trigonal potassium cerium protactinium oxide (K$_3$CePa$_2$O$_9$) (No. 164) by DFT-r2SCAN → cell volume per atom 17 Å³/atom
Cs3As2Cl9 (P-3m1) by r2SCAN+rVV10 → cell volume per atom 29 Å³/atom
LiZnIn2Br5 (Cmc21) by r2SCAN+rVV10 → cell volume per atom 29 Å³/atom
trigonal rubidium potassium lead antimonide (RbKPb$_2$Sb$_2$) (No. 156) by r2SCAN+rVV10 → cell volume per atom 38 Å³/atom
orthorhombic Y-Pt-Zn compound Y$_2$PtZn (No. 38) by DFT-r2SCAN → cell volume per atom 23 Å³/atom
CuMoTeO6 (P21212) by r2SCAN+U+rVV10 → cell volume per atom 13 Å³/atom
monoclinic cesium bismuth neptunium selenide (Cs$_3$Bi$_2$NpSe$_6$) (No. 12) by r2SCAN+rVV10 → cell volume per atom 34 Å³/atom
orthorhombic Eu-Pt compound Eu$_5$Pt$_4$ (No. 62) by DFT-r2SCAN → cell volume per atom 25 Å³/atom
orthorhombic Yb-Ni compound YbNi (No. 62) by DFT-r2SCAN → cell volume per atom 20 Å³/atom
monoclinic W-Ni-Pt compound W$_2$Ni$_5$Pt$_5$ (No. 12) by DFT-r2SCAN → cell volume per atom 13 Å³/atom
tetragonal Sc-Hf-Ni compound ScHf$_2$Ni$_9$ (No. 123) by DFT-r2SCAN → cell volume per atom 12 Å³/atom
C8H8CoN4O2S2 (P21/c) by r2SCAN+rVV10 → cell volume per atom 11 Å³/atom